Simulation summary

Al4 As4 In1 P1 [Cm]; DFT (PBEsol) (remark: doubtful); conduction-band effective mass: 0.33 m_0
Br1 Ca1 P1 Sr1 [R3m]; hybrid DFT (HSE06); conduction-band effective mass: 0.45 m_0
Cs3Ag2AuCl6 [C2/m]; DFT (LDA); conduction-band effective mass: 0.62 m_0
Au2 Mg1 Se4 [I41/a]; DFT (PBEsol) (remark: doubtful: the gap is so narrow that the bands may be inverted); conduction-band effective mass: 0.53 m_0
Al1 In3 Sc2 Se6 [Cm]; DFT (r2SCAN) (remark: doubtful: the cells may differ in a second way, such as a distortion that only some of them made, so their differences needn't come from the stated change); conduction-band effective mass: 0.65 m_0
Ga2 In3 N8 Sc3 [P2/m]; rev-vdW-DF2; conduction-band effective mass: 0.20 m_0
Ge3 Si11 [I-4m2]; hybrid DFT (HSE06) (remark: doubtful); conduction-band effective mass: 0.27 m_0
Be1 Mg4 Se3 Te2 [Imm2]; DFT (PBEsol); conduction-band effective mass: 0.20 m_0
Hg2 Mg1 Te5 Zn2 [R3m]; DFT (r2SCAN); conduction-band effective mass: 0.07 m_0
Cd4 S1 Se4 Zn1 [R3m]; DFT (PBEsol); conduction-band effective mass: 0.06 m_0
As3 Co4 S4 Sb1 [P1]; optB88-vdW+U; conduction-band effective mass: 1.87 m_0
Cd2 Mg2 S1 Te5 Zn2 [C2]; DFT (r2SCAN); conduction-band effective mass: 0.15 m_0
Al1 S3 Si1 [C2/m]; rVV10; conduction-band effective mass: 0.46 m_0
Cd1 Se2 Te2 Zn3 [Cm]; DFT (PBEsol); conduction-band effective mass: 0.08 m_0
Cu2 Na1 Se4 V1 [P-42m]; mBJ (remark: doubtful); conduction-band effective mass: 3.48 m_0
F2 H1 K3 [P-3m1]; rev-vdW-DF2; conduction-band effective mass: 0.55 m_0
InGa2AlO6 [R-3]; HLE16; conduction-band effective mass: 0.35 m_0
O12 Si1 Sn5 [Cm]; DFT (PBEsol); conduction-band effective mass: 0.30 m_0
Al1 As5 Ga4 In1 P1 [Pmm2]; DFT (r2SCAN); conduction-band effective mass: 0.07 m_0
Ga2 In2 Se5 Te1 [Cm]; r²SCAN+D3(BJ); conduction-band effective mass: 0.15 m_0
LiYTe2 [I41/amd]; DFT (r2SCAN); conduction-band effective mass: 0.34 m_0
Ca1 Cl1 N1 Sr1 [R-3m]; WC; conduction-band effective mass: 0.58 m_0
Hg1 Mg2 Se8 Zn5 [P3m1]; HISS; conduction-band effective mass: 0.16 m_0
O4 Sb1 Sc1 [P21/c]; MGGAC; conduction-band effective mass: 0.48 m_0
Hf1 O6 Ti1 Zn2 [R3]; N12 (remark: doubtful); conduction-band effective mass: 3.71 m_0
Cd1 Li2 S2 Se1 Si1 Te1 [P1]; DFT (r2SCAN); conduction-band effective mass: 0.24 m_0
Ge1 Hf1 O8 Pb2 [Imm2]; LAK; conduction-band effective mass: 0.20 m_0
Cu1 Mg1 Rb1 Se2 [Cmme]; MS-B86bl; conduction-band effective mass: 0.47 m_0
YAlSbAsO8 [I-4m2]; AM05; conduction-band effective mass: 0.34 m_0
Al1 Bi1 Cd2 O6 [R3]; OFR2; conduction-band effective mass: 0.18 m_0
Fr2TlGaCl6 [Fm-3m]; hybrid DFT (HSE06); conduction-band effective mass: 0.40 m_0
As1 Ca4 Cs1 P2 [P4/mmm]; r²SCAN+D3(BJ); conduction-band effective mass: 0.61 m_0